DFT results

Experimentally, LaCoO3 (phase not stated) has a saturation moment per atom of 0.14 μB (epitaxial film under tensile strain). According to DFT-r2SCAN, cubic perovskite LaCoO3 has a magnetization M of 0.3 μ_B/atom.